Simulation summary

With HSE06 (partly with r²SCAN force constants) + T-matrix, we obtain for the point defect Li(C) in C in Fd3̄m (charge state +1, 2 unpaired electrons, off-center Li) (remark: not checked against measurements; leaves out scattering by the defect's spin or reorientation; from a small supercell, whose images affect the defect strongly; rough, as a distortion around the defect is nearly unstable) a phonon-scattering resonance frequency f_res of 6.4 THz.

With transition-state theory on rev-vdW-DF2//r²SCAN+rVV10, we obtain for the reaction MoO2Cl2 → MoO2Cl* + Cl* at a full inhibitor layer of ethanol (bound by EtOH → C2H5O* + ½ H2; 4.7 per nm²), less one molecule per cell, on Cu (111), bare (1.48 nm² supercell, gas pressure 10 Pa) (remark: not checked against measurements; the inhibitors move aside, over an unknown barrier; the product can fall back, so it assumes a further step that takes 1 s; with estimated vibrations) a log₁₀ of the net reaction rate per surface site (s⁻¹) at 250 °C, side reactions ignored of -1.5, a log₁₀ of the net reaction rate per surface site (s⁻¹) at 400 °C, side reactions ignored of -4.0 and a log₁₀ of the net reaction rate per surface site (s⁻¹) at 550 °C, side reactions ignored of -5.6.

Calculations on the point defect B(N) in cubic BN (lowest-energy configuration for each charge state) with DD-r²SCAN (remark: not checked against measurements) yield an isotropic elastic dipole in charge state -2 with the Fermi level at the VBM (positive for lattice expansion) of 14.7 eV.

With ωB97M-V/SMD//B3LYP-D4 with 12 explicit outer waters, we obtain for the acid ionization [SeO(OH)₂](aq) ⇌ H⁺(aq) + [SeO₂(OH)]⁻(aq) (remark: this method missed its lab check; the method's mean absolute error on like measurements is 1.6 log units) a −log Ka at 25 °C of 3.2 and a standard reaction free energy ΔG° at 25 °C of 18.0 kJ/mol.

With r2SCAN meta-GGA, we obtain for an O atom (bonded to 3 Ga; 2.83 Å from the defect) at interstitial H (charge +1; as a hydroxyl; nearest metals Ga at 2.4 Å, Zn at 2.5 Å, Ga at 2.7 Å, Ga at 2.8 Å and Zn at 2.8 Å) in amorphous oxide of Ga and Zn in the atomic ratio 2:1 (remark: such values missed their lab check; a learned potential made the glass) a ¹⁷O QCC (C_Q) of 4.51 MHz and a quadrupolar asymmetry parameter ηQ of 0.34.

With rev-vdW-DF2, we obtain for a MoS₂/WS₂/MoS₂ trilayer with AbA BcB AbA stacking (bottom to top) (site order bottom to top, uppercase = anion, coherently strained layers) (remark: not checked against measurements) a VB edge position relative to E_vac on the upper side of -5.463 eV and a conduction-band minimum (CBM) measured from the upper-surface vacuum level of -4.420 eV.

Calculations on the etch step CF3I(g) → CF3 (on 1 O and 1 Zr) + I (on 2 Zr) (CF3I breaking its C-I bond) on bare monoclinic ZrO2(-111) (1.33 nm² cell) with r²SCAN+rVV10 (remark: not checked against measurements) yield a reaction barrier measured from the adsorbed initial state of 1.84 eV, a saddle-point energy relative to the separated-reactant asymptote of 1.14 eV, a reverse activation energy of 4.11 eV and an effective activation energy Ea,eff (greatest rise from any state to any later state) of 1.84 eV.

With HSE06-D3(BJ)//r²SCAN+rVV10, we obtain for the reaction Hf(NEtMe)4 → Hf(NEtMe)3* + NEtMe* (Hf(NEtMe)4 = tetrakis(ethylmethylamido)hafnium) on amorphous HfO₂ with no terminating surface groups (in-plane cell area 1.19 nm²) (remark: not checked against measurements; one patch of a glass that a learned potential made) a reaction energy to the adsorbed products relative to the separated reactants (annealed surface) of -4.76 eV.

With rev-vdW-DF2, we obtain for CH₂NH₂* dissociation to CH₂NH* and H* on the Mo/N termination of β-Mo₂N(001) (remark: not checked against measurements; the program warned about an electronic state) a reaction energy relative to isolated adsorbed species, without coadsorbate interactions of -0.54 eV.

Calculations on the point defect Cᵢ in β-Si₃N₄ in P6₃/m (M_tot = 1 μ_B at q = -1, M_tot = 0 μ_B at q = -2, metastable state at q = -2) with DD-r²SCAN yield a mass-weighted displacement ΔQ between charge states -1 and -2 of 4.54 amu^½ Å and a maximum ionic displacement between the -1 and -2 charge states of 0.68 Å.

With transition-state theory on ωB97M-V//r²SCAN+rVV10, we obtain for the reaction O-H* + MoCp2H2 → O-MoH2(C5H5)* + CpH (MoCp2H2 = bis(cyclopentadienyl)dihydridomolybdenum) at a full inhibitor layer of acetic acid (bound by AcOH + OH* → C2H3O2* + H2O; 5.4 per nm²) on amorphous Al2O3 with 7.2 OH per nm² (1.11 nm² cell, gas at 10 Pa) (remark: not checked against measurements; one patch of a glass that a learned potential made; the reference layer relaxed to a lower form; the slab has a lower form; with estimated vibrations) a base-10 logarithm of the unimolecular rate constant from the adsorbed state in s⁻¹ at 250 °C of -30.3.

With ωB97M-V/C-PCM//B3LYP-D4, we obtain for HF-induced splitting of ScF₂(H₂O)-OSc(OH)₂(H₂O) (Sc₂O₃ model cluster) at its Sc–O bond with H₃O⁺ as co-reactant under aqueous conditions (extra explicit H2O: 3, etchant: 1 mol/L, preassociated, pathway: metal binds incoming ligand first) (remark: this method missed its lab check; includes the metal's uptake of water; the metal may hold too few waters; forms with a further bridge, which can be much lower, were left out) a Gibbs free energy of the reactant complex relative to the separated reactants at 25 °C of -172.0 kJ/mol, a ΔG‡(TS1) vs. separated reactants (Sc–F formation, 25 °C) of -167.8 kJ/mol, a G_rel of the intermediate after coordination of a new non-water ligand to the metal and before bond cleavage (25 °C, reference: separated reactants) of -233.4 kJ/mol, a Gibbs energy of the Sc–O cleavage transition state (TS2) at 25 °C measured from the reactants at infinite separation of -181.8 kJ/mol and a G_rel of the product complex (25 °C, reference: infinitely separated reactants) of -206.9 kJ/mol.

Calculations on CH₂C(CH)CH₂(ads) → CH₂C(C)CH₂(ads) + H(ads) on the Ru(101̄5) surface with harmonic transition-state theory on RPBE//rev-vdW-DF2 yield a lg(k_rev/s⁻¹) at 300 °C, site-normalised, unit coverages of 5.8.

With rev-vdW-DF2, we obtain for F/NiAl(110) (Al–Ni-terminated surface) (least strongly bound atom of the F adlayer (10.0 nm⁻², 7 per cell), lowest-energy site, other adatoms remaining on the surface) (remark: metastable, as a structure with a displaced host atom lies lower) a F vibrational frequency (lowest of three modes, frozen lattice) of 217 cm^-1, a F vib. freq. (fixed host, 2nd highest of 3 modes) of 227 cm^-1 and a vibrational wavenumber of F in the frozen host (highest of its three modes) of 433 cm^-1.

With GGA-PBEsol, we obtain for Zr migration by the vacancy mechanism in MnP-type NiSi in Pnma (path: the lowest for long-range travel along one line, on Ni's site, paired with a vacancy of Ni) (remark: a rival form or path lies close; not checked against measurements) a migration barrier at a hydrostatic volumetric strain of -1.5% of 2.327 eV, a migration barrier at a hydrostatic volumetric strain of +1.5% of 2.092 eV, an Em at -2% biaxial (001) in-plane strain of 2.602 eV, an Em at +2% biaxial (001) in-plane strain of 1.840 eV, a diffusion barrier under uniaxial [100] loading, strain -1% of 2.394 eV and a diffusion barrier under uniaxial [100] loading, strain +1% of 2.055 eV.

Calculations on gaseous ZnEt(OMe) (name: ethyl(methoxo)zinc) with binary-encounter-Bethe (BEB) theory on Hartree-Fock orbitals with an ωB97M-V threshold (remark: not checked against measurements) yield a kiz (Maxwellian, Te = 2 eV) of 2.8e-16 m³/s, a kiz (Maxwellian, Te = 3 eV) of 2.3e-15 m³/s, a kiz (Maxwellian, Te = 5 eV) of 1.5e-14 m³/s and a kiz (Maxwellian, Te = 10 eV) of 8.2e-14 m³/s.

With scalar-relativistic r²SCAN, we obtain for an isolated pair of neutral Ar and Mn atoms (lowest electronic state found, the interaction energy over the bare nuclei's repulsion) (remark: not checked against measurements) a φ(r = 3 Å) of 8.52e-05, a φ(r = 3.25 Å) of 5.14e-05 and a φ(r = 3.5 Å) of 2.8e-05.

Calculations on the point defect Fe(Si) in alpha-quartz SiO₂ in P3₂21 (charge 0, spin 2, about C2 symmetry, nucleus: O with 1 Si at 1.62 Å and 1 Fe at 1.74 Å, 1.74 Å from the atom with the most spin, mean of 2 alike) with r²SCAN on HSE06 geometries yield a ¹⁷O quadrupolar coupling constant CQ of -4.39 MHz and an atomic spin population (Voronoi partitioning) of 0.140 electrons.

Calculations on the gas-phase reaction BCl2(OMe) → BCl2 + OMe with CCSD(T)//PBE0-D3(BJ) (remark: not checked against measurements) yield a bond-breaking enthalpy at 298 K of 568.2 kJ/mol.

With r²SCAN+rVV10, we obtain for one CH4 molecule in amorphous hydrogenated carbon (a-C:H) containing 36 at.% hydrogen (C₉₆H₅₄ model) (passing through the 28-membered carbon ring at one cell's bottleneck, centered 1.35 Å from the nearest atom of the glass before gas insertion, closest approach H to H 1.75 Å) (remark: not checked against measurements; the glass is a bond-switching model) a permeation barrier (highest point on the lowest-barrier path through the glass, relative to the free gas) of 2.41 eV, a migration energy Em (deepest site to the peak of the lowest-barrier path across the glass) of 2.05 eV and a ZPVE contribution to the permeation energy barrier of 0.16 eV.

Calculations on a wurtzite ZnO(0001) thin-film capacitor with its top and bottom Ir(111) electrodes shorted together (thickness = 8 cation planes, misfit strain applied to the fcc Ir electrodes, abrupt interfaces and a single domain assumed) with r²SCAN+rVV10 (remark: not checked against measurements) yield a minimum principal strain of the electrode matched to the film (tensile positive) of 2.8 % and an algebraically larger principal strain of the electrode made commensurate with the film (compression negative) of 2.8 %.

Calculations on an O atom (bonded to 2 In, 1 Ga and 1 Zn; 3.83 Å from the defect) at an O vacancy holding one H (charge +1; as H on metal; the missing O was bonded to 1 In and 3 Zn; nearest metals Zn at 2.0 Å, In at 2.1 Å, Zn at 2.4 Å, Zn at 2.5 Å and Zn at 3.4 Å) in a-In–Ga–Zn–O with cation ratio In:Ga:Zn = 3:1:2 with r2SCAN meta-GGA (remark: not checked against measurements; a learned potential made the glass; without the cell's charged background, about 0.2 eV higher per unit of positive charge; with the core hole its sign may differ) yield an initial-state contribution to the O 1s binding energy shift from the average over O atoms in the defect-free film of 0.04 eV and an initial-state chemical shift of the O 1s XPS binding energy from the same atom's defect-free value of -0.03 eV.

Calculations on initially bare Mo(110), after adsorbing 14.3 H per nm² (0.84 nm² cell) with r²SCAN+rVV10 (remark: from a provisional projection) yield an ICOHP_avg,before of retained Mo–Mo back bonds for surface Mo that ends up bonded to 3 added H of -2.27 eV and a mean ICOHP of the intact Mo–Mo back bonds after modification, for surface Mo bonded to 3 added H of -2.01 eV.

Calculations on tricarbonyl(trimethylenemethane)ruthenium adsorbed on a full inhibitor layer of acetylacetone (enol) (bound by Hacac + OH* → C5H7O2* + H2O; 2.0 per nm²) on amorphous TiO2 with 4.1 OH per nm² (1.46 nm² cell, gas at 10 Pa) with transition-state theory on ωB97M-V//r²SCAN+rVV10 (remark: not checked against measurements; one patch of a glass that a learned potential made; with estimated vibrations) yield a log10(equilibrium coverage) of the molecularly adsorbed species at 250 °C, as a fraction of sites and with reactions neglected of -6.0.

With r²SCAN+rVV10, we obtain for the band of the Si-H stretch of SiH bonded to three Si (2 modes per cell) at the reacting site after the step O-H* + MoO2Cl2 → O-MoO2Cl* + HCl on silicon (100)-(2×1) surface with one OH group and one hydrogen atom per dimer and the groups lined up on one side of the row (1.2 nm² per periodic cell) (remark: not checked against measurements; this method's intensities are noisy on Si and Ge, and weak ones by twofold or more; the product may have lower forms) an IR band intensity per simulation cell (electric field along the surface normal) of 22 km/mol.

With scalar-relativistic ωB97M-V, we obtain for the Ar–Y pair (neutral atoms, isolated) (lowest state found, E(AB) − E(A) − E(B)) (remark: not checked against measurements) an E_int at R = 3.25 Å of 0.109 eV and an E_int at R = 3.5 Å of 0.054 eV.

With r2SCAN meta-GGA, we obtain for Si-doped orthorhombic Pbcn HfO₂ with 6.25% of cation sites doped (lattice-matched to the polar phase's (111) plane under +1% biaxial strain, own minimum-energy orientation, cation disorder from a single Hf₃₀Si₂O₆₄ SQS) (remark: not checked against measurements) a shortest cell edge in the pseudocubic setting of 4.949 Å, an intermediate pseudocubic lattice parameter of 5.127 Å and a largest of the three pseudocubic cell lengths of 5.537 Å.

With harmonic transition-state theory on rev-vdW-DF2, we obtain for the reaction Al(iPr-amd)(CH3)2* → Al(iPr-amd)(CH3)* + CH3* on Al/Co-terminated CoAl(110) (iPr-amd: N,N'-diisopropylacetamidinate) (remark: this method missed its lab check on barriers) a decadic logarithm of the forward rate coefficient in s⁻¹ at 200 °C of 12.6, a decadic logarithm of the forward rate coefficient in s⁻¹ at 300 °C of 12.6, a decadic logarithm of the forward rate coefficient in s⁻¹ at 400 °C of 12.6, a lg(k_rev/s⁻¹) at 300 °C, site-normalised, unit coverages of 4.0 and a log10 of the reactive uptake coefficient per gas-surface collision at T = 300 °C of 0.0.

With HSE06 hybrid DFT, we obtain for the point defect W(Ga) in monoclinic Ga₂O₃ (at the Ga site with 6 O neighbors (average distance 2.00 Å), spin moment 1 μB in the +2 charge state and 2 μB in the +1 charge state) (remark: such energies were too low in their lab check) a vertical photoluminescence energy for electron capture at charge +2 of 0.21 eV and a vertical photoionization energy for electron emission from charge state +1 of 2.23 eV.

With HSE06 hybrid DFT, we obtain for substitutional N at the O site in amorphous Al₂O₃ between two Mo(110) electrodes (site in the amorphous Al₂O₃ film with 3 Al bonds, 4.9 Å from the electrode's outermost plane at interface 1, 8.9×10¹³ cm⁻²) (remark: one site in one model; includes a wider rearrangement of the stack; not checked against measurements) a defect formation energy at the electrode Fermi level, referenced to N₂ and O₂ molecules of 3.92 eV.

Calculations on a Mo atom (in MoO2; bonded to 2 O, and to 3 W of the surface) of the adsorbed product of the step MoO2Cl* → MoO2* + Cl* (earlier: MoO2Cl2 dissociates at its bond to Cl) on bare W(110) (coverage 0.88 per nm²) with PBEsol ΔSCF on r²SCAN+rVV10 geometries (remark: not checked against measurements; the product may have lower forms; less sure for a transition metal in a compound) yield a Mo 3d5/2 core-level shift relative to Mo bonded to 2 O and 2 Cl in gas-phase MoO₂Cl₂ after adding the work function of the adsorbate-free surface of -6.88 eV.

With LAK + Boltzmann transport with a constant mean free path, we obtain for TaPt₃ in P2₁/m (r2SCAN-optimized geometry with lattice parameters a < b < c) (remark: not checked against measurements) a transverse orbital magnetoresistance Δρ/ρ at Bλ = 100 T nm (averaged over three axes) of 1.6 %, a transverse orbital magnetoresistance Δρ/ρ at Bλ = 1000 T nm (averaged over three axes) of 45 %, a longitudinal orbital MR ratio [ρ(B) − ρ(0)]/ρ(0) at Bℓ = 100 T nm, three-axis mean of 0.74 % and a longitudinal orbital MR ratio [ρ(B) − ρ(0)]/ρ(0) at Bℓ = 1000 T nm, three-axis mean of 18 %.